Calculated properties

[B3LYP-D4/C-PCM] the third transition state in the aqueous cleavage of the Si-N bond of Si(NHSiH3)2(OH)-NHSiH3 (a cluster model of silicon nitride) by HF with H3PO4, 3 further explicit waters, etchant at 1 mol/L, its parts already together, associative path; at this point: Si-F forms and 2 H transfers: Si–N_LG distance (LG: leaving group) = 1.968 Å, imaginary frequency (absolute value) = 70 1/cm, Si···F distance for the bond being formed = 2.570 Å, angle θ between the incipient bond and the bond to the leaving group (LG) = 77 degrees
[B3LYP-D4/C-PCM] the first transition state in the aqueous cleavage of the Si-N bond of SiH(OH)2-NHSiH3 (a cluster model of silicon nitride) by HF with H3O⁺, 3 further explicit waters, etchant at 1 mol/L, its parts already together, associative path; at this point: Si-F forms and H transfer: Si–N_LG distance (LG: leaving group) = 1.893 Å, imaginary frequency (absolute value) = 157 1/cm, Si···F distance for the bond being formed = 2.369 Å, angle θ between the incipient bond and the bond to the leaving group (LG) = 173 degrees
[ωB97X-D3(BJ)] transition state of the gas-phase reaction Si(CH3)3(N(CH3)2) + cyclo[CH2SiH2CH2SiH2] → Si(CH3)3(CH2SiH2CH2SiH2N(CH3)2), singlet path; second reactant: a molecular model of a carbosilane ring of two Si; surface modeled: a low-k organosilicate: bond-breaking Si···N distance = 1.89 Å, Mayer bond index of the breaking Si···N bond = 0.69, bond-breaking Si···C distance = 2.50 Å, Mayer bond index of the breaking Si···C bond = 0.37, incipient Si–C bond distance = 2.59 Å, Mayer bond order (MBO) of the Si–C bond being formed = 0.35
[ωB97X-D3(BJ)] the product complex of the gas-phase reaction Si(CH3)3(NHSi(CH3)3) + Si(OH)2(OSiH3)2 → Si(CH3)3(OSi(OH)(OSiH3)2) + Si(CH3)3(NH2), singlet; second reactant: a molecular model of a geminal silanol; surface modeled: silica: Si-N internuclear distance for the bond broken in going from reactants to products = 4.35 Å, Mayer bond order of the reaction's scissile Si–N bond = 0.00, H-O internuclear distance for the bond broken in going from reactants to products = 2.39 Å, Mayer bond order of the reaction's scissile H–O bond = 0.00, Si–O distance (bond formed in the reaction) = 1.66 Å, Si-O MBO (bond formed on reaction) = 1.04
[B3LYP-D4/C-PCM] first saddle point on the pathway for aqueous-phase Si–N cleavage by H₃PO₄ in a Si(NHSiH₃)₂(NH₂)–NHSiH₃ cluster representing silicon nitride, 3 further explicit waters, etchant at 1 mol/L, associative path; at this point: Si-O forms: Si–N_LG distance (LG: leaving group) = 1.729 Å, imaginary frequency (absolute value) = 64 1/cm, Si···O distance for the bond being formed = 2.269 Å, angle θ between the incipient bond and the bond to the leaving group (LG) = 81 degrees
[B3LYP-D4/C-PCM] first transition state in the aqueous cleavage of the Si-N bond of Si(NHSiH3)2(OH)-NHSiH3 (a cluster model of silicon nitride) by HF with H3PO4, 3 further explicit waters, etchant at 1 mol/L, its parts already together, associative path; at this point: Si-O forms: Si–N_LG distance (LG: leaving group) = 1.708 Å, imaginary frequency (absolute value) = 91 1/cm, Si···O distance for the bond being formed = 2.315 Å, angle θ between the incipient bond and the bond to the leaving group (LG) = 82 degrees
[B3LYP-D4/C-PCM] the first transition state in the aqueous cleavage of the Si-N bond of Si(NH2)3-NHSi(OH)3 (a cluster model of silicon nitride) by water, 3 further explicit waters, in pure water, associative path; at this point: Si-O forms and H transfer: Si–N_LG distance (LG: leaving group) = 1.718 Å, imaginary frequency (absolute value) = 141 1/cm, Si···O distance for the bond being formed = 2.346 Å, angle θ between the incipient bond and the bond to the leaving group (LG) = 84 degrees
[B3LYP-D4/C-PCM] fifth intermediate in the aqueous cleavage of the Si-N bond of Si(NH2)2(OH)-NHSiH3 (a cluster model of silicon nitride) by acetic acid, 3 further explicit waters, etchant at 1 mol/L, associative path; at this point: adduct: Si–N_LG distance (LG: leaving group) = 1.939 Å
[ωB97X-D3(BJ)] transition state of the gas-phase silylation Si(CH3)3(N(CH3)2) + Si2H6 → CH3Si(CH3)2SiH3 + SiH3N(CH3)2, on the singlet potential energy surface: bond-breaking Si···N distance = 2.12 Å, Mayer bond index of the breaking Si···N bond = 0.48, breaking Si–Si bond length = 2.97 Å, Mayer bond index of the cleaving Si–Si bond = 0.18, forming Si-Si bond distance = 2.53 Å, Mayer bond-order index for the developing Si-Si bond = 0.76
[B3LYP-D4/C-PCM] fourth transition state in the aqueous cleavage of the Si-N bond of Si(NH2)3-NHSiH3 (a cluster model of silicon nitride) by two HF, 3 further explicit waters, etchant at 1 mol/L, its parts already together, associative path; at this point: H transfer: Si–N_LG distance (LG: leaving group) = 1.906 Å, imaginary frequency (absolute value) = 652 1/cm
[B3LYP-D4/C-PCM] fifth transition state in the aqueous cleavage of the Si-N bond of SiF3-NHSiH3 (a cluster model of silicon nitride) by water (helped by F⁻), 3 further explicit waters, etchant at 1 mol/L, associative path; at this point: Si-O forms: Si–N_LG distance (LG: leaving group) = 1.927 Å, imaginary frequency (absolute value) = 94 1/cm, Si···O distance for the bond being formed = 2.867 Å, angle θ between the incipient bond and the bond to the leaving group (LG) = 85 degrees
[ωB97X-D3(BJ)] the reactant complex of the gas-phase silylation Cu(Me-amd) + Si2H6 → Cu(SiH3) + SiH3N(C(CH3)(NCH3))(CH3), singlet; Me-amd: N,N'-dimethylacetamidinate: Si–N distance (bond formed in the reaction) = 3.42 Å, Si-N MBO (bond formed on reaction) = 0.07
[B3LYP-D4/C-PCM] the first intermediate in the aqueous cleavage of the Si-N bond of Si(NH2)2F-NHSiH3 (a cluster model of silicon nitride) by NH3, 3 further explicit waters, etchant at 1 mol/L, associative path; at this point: adduct: Si–N_LG distance (LG: leaving group) = 1.749 Å, new-bond length d(Si–O) = 1.794 Å, angle between the newly formed bond and the leaving-group bond = 89 degrees
[B3LYP-D4/C-PCM] second intermediate in the aqueous cleavage of the Si-N bond of Si(NHSiH3)(NH2)2-NH2 (a cluster model of silicon nitride) by water, 3 further explicit waters, in pure water, associative path; at this point: adduct: Si–N_LG distance (LG: leaving group) = 2.004 Å, new-bond length d(Si–O) = 1.649 Å, angle between the newly formed bond and the leaving-group bond = 87 degrees
[B3LYP-D4/C-PCM] first transition state in the aqueous cleavage of the Si-N bond of Si(NHSiH3)3-NH2 (a cluster model of silicon nitride) by H3PO4 with H3O⁺, 3 further explicit waters, etchant at 1 mol/L, its parts already together, associative path; at this point: Si-O forms: Si–N_LG distance (LG: leaving group) = 1.904 Å, imaginary frequency (absolute value) = 71 1/cm, Si···O distance for the bond being formed = 2.380 Å, angle θ between the incipient bond and the bond to the leaving group (LG) = 173 degrees
[B3LYP-D4/C-PCM] second transition state of NH₃-aided water attack on the silicon nitride model cluster Si(NH₂)₃-NH₂ in aqueous solution (Si–N cleavage pathway), 3 further explicit waters, etchant at 1 mol/L, associative path; at this point: H transfer: Si–N_LG distance (LG: leaving group) = 1.864 Å, imaginary frequency (absolute value) = 1071 1/cm
[B3LYP-D4/C-PCM] the second transition state in the aqueous cleavage of the Si-N bond of SiH(NH2)2-NHSiH3 (a cluster model of hydrogen-rich nitride or polysilazane) by H3PO4, 3 further explicit waters, etchant at 1 mol/L, associative path; at this point: 2 H transfers: Si–N_LG distance (LG: leaving group) = 1.729 Å, imaginary frequency (absolute value) = 562 1/cm
[B3LYP-D4/C-PCM] fourth transition state in the aqueous cleavage of the Si-N bond of SiF3-N(SiH3)2 (a cluster model of silicon nitride) by two HF, 3 further explicit waters, etchant at 1 mol/L, its parts already together, associative path; at this point: Si-N breaks and 2 H transfers: Si–N_LG distance (LG: leaving group) = 2.942 Å, imaginary frequency (absolute value) = 54 1/cm
[B3LYP-D4/C-PCM] the second intermediate in the aqueous cleavage of the Si-N bond of Si(OH)3-NHSi(OH)3 (a cluster model of silicon nitride) by F⁻, 3 further explicit waters, etchant at 1 mol/L, associative path; at this point: adduct: Si–N_LG distance (LG: leaving group) = 2.012 Å, new-bond length d(Si–F) = 1.710 Å, angle between the newly formed bond and the leaving-group bond = 176 degrees
[B3LYP-D4/C-PCM] fourth transition state in the aqueous cleavage of the Si-N bond of SiF3-NHSi(OH)3 (a cluster model of silicon nitride) by OH⁻, 3 further explicit waters, etchant at 1 mol/L, associative path; at this point: Si-N breaks: Si–N_LG distance (LG: leaving group) = 2.768 Å, imaginary frequency (absolute value) = 46 1/cm
[B3LYP-D4/C-PCM] the first intermediate in the aqueous cleavage of the Si-N bond of SiH(NH2)2-NHSiH3 (a cluster model of hydrogen-rich nitride or polysilazane) by HF with H3O⁺, 3 further explicit waters, etchant at 1 mol/L, its parts already together, associative path; at this point: adduct: Si–N_LG distance (LG: leaving group) = 1.718 Å, new-bond length d(Si–F) = 1.711 Å, angle between the newly formed bond and the leaving-group bond = 92 degrees
[B3LYP-D4/C-PCM] first transition state (TS1) for OH⁻ attack on Si(OH)₃-NHBH₂ (a cluster representing SiBN) leading to Si–N bond rupture in water, 3 further explicit waters, etchant at 1 mol/L, associative path; at this point: Si-O forms: Si–N_LG distance (LG: leaving group) = 1.775 Å, imaginary frequency (absolute value) = 218 1/cm, Si···O distance for the bond being formed = 2.316 Å, angle θ between the incipient bond and the bond to the leaving group (LG) = 176 degrees
[B3LYP-D4/C-PCM] the second transition state in the aqueous cleavage of the Si-N bond of Si(NH2)3-NHSi(CH3)3 (a cluster model of SiCN) by acid hydrolysis with H3O⁺, 3 further explicit waters, etchant at 1 mol/L, associative path; at this point: H transfer: Si–N_LG distance (LG: leaving group) = 1.771 Å, imaginary frequency (absolute value) = 294 1/cm
[B3LYP-D4/C-PCM] second intermediate along the pathway by which HF breaks the Si–N bond of Si(CH₃)(NH₂)₂-NHSiH₃ (a cluster representing SiCN) in water, 3 further explicit waters, etchant at 1 mol/L, associative path; at this point: adduct: Si–N_LG distance (LG: leaving group) = 1.746 Å, new-bond length d(Si–O) = 1.786 Å, angle between the newly formed bond and the leaving-group bond = 92 degrees